| compound | symmetry | system | theory | remark | surface energy relative to the bulk and H2 molecules [J/m²] |
|---|---|---|---|---|---|
| silicon(001) slab | - | H-capped slab of thickness 5.4 Å | PBE | doubtful: it includes the strain energy of another functional's geometry | 0.413 |
| 4H-silicon carbide(10-10) slab | - | H-capped slab of thickness 5.3 Å | LDA | doubtful: it includes the strain energy of another functional's geometry | -0.297 |
| Si₂Sn(101) slab | I4₁/amd | H-capped slab of thickness 8.0 Å | r2SCAN | - | 0.200 |
| ordered Si₀.₅Ge₀.₂₅Sn₀.₂₅(11-20) slab | P3m1 | H-capped slab of thickness 6.1 Å | LDA | doubtful: it includes the strain energy of another functional's geometry | 0.079 |
| wurtzite SiGe | P63mc | (10-10) surface, 10.1 Å film, hydrogen-capped | r2SCAN | - | 0.219 |
| ordered Ge₀.₂₅Si₀.₇₅(010) slab | P2₁/m | H-capped slab of thickness 7.8 Å | PBE | - | 0.188 |
| SnSi3 | R3m | (11-20) surface, 10.2 Å film, hydrogen-capped | PBE | - | 0.086 |
| GeSi₂(11-20) slab | P3m1 | H-capped slab of thickness 5.8 Å | r2SCAN | - | 0.187 |
| ordered Sn₀.₂₅Ge₀.₇₅(11-20) slab | P3m1 | H-capped slab of thickness 4.2 Å | PBEsol | - | 0.346 |
| Ge₆Si(001) slab | C2/m | H-capped slab of thickness 9.2 Å | r2SCAN+rVV10 | doubtful: it includes the strain energy of another functional's geometry | 0.376 |
| Si₅Sn(010) slab | Imm2 | H-capped slab of thickness 17.8 Å | LDA | doubtful: it includes the strain energy of another functional's geometry | 0.063 |
| α-tin(110) slab | Fd-3m | H-capped slab of thickness 6.9 Å | LDA | - | 0.334 |
| hexagonal-diamond germanium(0001) slab | P6₃/mmc | H-capped slab of thickness 13.2 Å | r2SCAN | - | 0.286 |
| zinc-blende Sn₀.₅Ge₀.₅(110) slab | - | H-capped slab of thickness 6.6 Å | PBEsol | doubtful: it includes the strain energy of another functional's geometry | 0.314 |
| hexagonal diamond (carbon) | - | (10-11) surface, H-capped slab of thickness 16.4 Å | PBE+D3 | doubtful: it includes the strain energy of another functional's geometry | -0.886 |
| SnGeSi4 | Imm2 | (010) surface, 8.0 Å film, hydrogen-capped | PBEsol | - | 0.213 |
| ordered Si₀.₂₅Ge₀.₇₅(11-20) slab | P3m1 | H-capped slab of thickness 6.0 Å | PBEsol | - | 0.193 |
| Ge₃Si₂Sn(11-20) slab | P3m1 | H-capped slab of thickness 8.1 Å | LDA | doubtful: it includes the strain energy of another functional's geometry | 0.056 |
| Ge₂Si(100) slab | C2/m | H-capped slab of thickness 18.0 Å | PET-OMAD-S (machine-learned potential) | - | 0.234 |
| Ge₅Sn(010) slab | Imm2 | H-capped slab of thickness 12.4 Å | PET-OMat-S (machine-learned potential) | - | 0.266 |
| GeSi₃Sn₂(11-20) slab | P3m1 | H-capped slab of thickness 6.3 Å | revPBE | doubtful: it includes the strain energy of another functional's geometry | 0.175 |
| ordered Sn₀.₅Ge₀.₂₅Si₀.₂₅(11-20) slab | R3m | H-capped slab of thickness 8.6 Å | optB86b-vdW | doubtful: it includes the strain energy of another functional's geometry | 0.524 |
| ordered Si₀.₅Sn₀.₅(001) slab | Pmma | H-capped slab of thickness 18.1 Å | PBE | doubtful: it includes the strain energy of another functional's geometry | 0.708 |
| Ge₂Sn(010) slab | Imm2 | H-capped slab of thickness 12.8 Å | PET-OMat-S (machine-learned potential) | - | 0.356 |